DFT results

reaction AlH2(EtCp)* → AlH(EtCp)* + H* on Al-terminated Ni2Al3(10-11); RPBE//rev-vdW-DF2 (remark: the top lies below the separated reactants or products); energy of the transition state relative to the gas-phase reactant: -1.27 eV